DFT results

[r2SCAN+rVV10 with HSE06 band edges] film of orthorhombic germanium selenide (100) on grossite calcium dialuminate (100): valence offset (film less substrate) = 3.68 eV, conduction offset (film less substrate) = -0.869 eV
[r2SCAN+rVV10 with HSE06 band edges] film of cubic strontium telluride (100) on cubic rubidium bromide (100): valence offset (film less substrate) = 3.06 eV, conduction offset (film less substrate) = -0.107 eV
[r2SCAN+rVV10 with HSE06 band edges] R-3c LaAlO3(11-20) on F-43m InAs(110): valence offset (film less substrate) = -2.92 eV, conduction offset (film less substrate) = 2.03 eV
[r2SCAN+rVV10 with HSE06 band edges] film of cubic lithium sulfide (111) on rhombohedral alumina (0001): valence offset (film less substrate) = 1.54 eV, conduction offset (film less substrate) = -2.33 eV
[r2SCAN+rVV10 with HSE06 band edges] film of orthorhombic lanthanum yttrium oxide (001) on cubic HfPdSn (110): valence offset (film less substrate) = -3.84 eV, conduction offset (film less substrate) = 1.94 eV
[r2SCAN+rVV10 with HSE06 band edges] P42/mnm TiO2(110) on I-42d AgInS2(101): valence offset (film less substrate) = -2.29 eV, conduction offset (film less substrate) = -0.367 eV
[r2SCAN+rVV10 with HSE06 band edges] film of orthorhombic barium metaniobate (021) on orthorhombic palladium disulfide (001): valence offset (film less substrate) = -2.16 eV, conduction offset (film less substrate) = 1.27 eV
[r2SCAN+rVV10 with HSE06 band edges] film of orthorhombic bismuth indate (110) on PbFCl-type calcium hydride bromide (001): valence offset (film less substrate) = 1.34 eV, conduction offset (film less substrate) = 0.0201 eV
[r2SCAN+rVV10 with HSE06 band edges] R-3c Ga2O3(10-11) on Fm-3m YN(100): valence offset (film less substrate) = -2.38 eV, conduction offset (film less substrate) = 1.19 eV
[r2SCAN+rVV10 with HSE06 band edges] film of monoclinic yttrium tantalate (11-1) on monoclinic strontium germanate (10-1): valence offset (film less substrate) = 0.483 eV, conduction offset (film less substrate) = 0.846 eV
[r2SCAN+rVV10 with HSE06 band edges] film of half-Heusler HoNiSb (110) on cubic strontium titanate (110) (remark: 4f levels left out): valence offset (film less substrate) = 3.15 eV, conduction offset (film less substrate) = 0.228 eV
[r2SCAN+rVV10 with HSE06 band edges] 4H SiC(0001)B on P63/mmc MoTe2(0001), fit 2: valence offset (film less substrate) = 0.00818 eV, conduction offset (film less substrate) = 1.94 eV
[r2SCAN+rVV10 with HSE06 band edges] film of B1 sodium iodide (110) on orthorhombic La2TiO5 (001): valence offset (film less substrate) = 0.703 eV, conduction offset (film less substrate) = 0.0764 eV
[r2SCAN+rVV10 with HSE06 band edges] film of α-BaCu2S2 (101) on indium monoselenide (0001) [P-6m2]: valence offset (film less substrate) = 0.724 eV, conduction offset (film less substrate) = 1.65 eV
[r2SCAN+rVV10 with HSE06 band edges] film of cubic aluminum arsenide (110) on tetragonal barium calcium tungstate (112), coincidence cell 3: valence offset (film less substrate) = 3.22 eV, conduction offset (film less substrate) = 0.956 eV
[r2SCAN+rVV10 with HSE06 band edges] C2/c LuNbO4(010) on R-3m BaNiF6(10-10): valence offset (film less substrate) = 2.53 eV, conduction offset (film less substrate) = 3.75 eV
[r2SCAN+rVV10 with HSE06 band edges] film of chalcopyrite zinc tin antimonide (101) on tetragonal copper gallium sulfide (101): valence offset (film less substrate) = 1.27 eV, conduction offset (film less substrate) = -0.547 eV
[r2SCAN+rVV10 with HSE06 band edges] film of hexagonal silicon nitride (11-20) on tetragonal Ba2ZnN2 (110): valence offset (film less substrate) = -4.38 eV, conduction offset (film less substrate) = 0.222 eV
[r2SCAN+rVV10 with HSE06 band edges] I-42m Cu2CdSnS4(001) on Fm-3m LiBr(100): valence offset (film less substrate) = 1.85 eV, conduction offset (film less substrate) = -3.21 eV
[r2SCAN+rVV10 with HSE06 band edges] film of rhombohedral Ba2PCl (10-14) on hexagonal BaAgSb (10-10): valence offset (film less substrate) = -1.19 eV, conduction offset (film less substrate) = 0.266 eV
[r2SCAN+rVV10 with HSE06 band edges] Fddd Ag2SO4(001) on Fm-3m CaF2(111): valence offset (film less substrate) = 3.08 eV, conduction offset (film less substrate) = -3.25 eV
[r2SCAN+rVV10 with HSE06 band edges] film of monoclinic Y2MoO6 (100) on tetragonal Sr4P2O (001): valence offset (film less substrate) = -2.21 eV, conduction offset (film less substrate) = -0.784 eV
[r2SCAN+rVV10 with HSE06 band edges] film of cubic silver bromide (100) on zircon-type zirconium silicate (110): valence offset (film less substrate) = 2.83 eV, conduction offset (film less substrate) = -1.72 eV
[r2SCAN+rVV10 with HSE06 band edges] P-3m1 Mg3Sb2(10-11) on I4/mcm TlInSe2(100): valence offset (film less substrate) = 1.30 eV, conduction offset (film less substrate) = 0.866 eV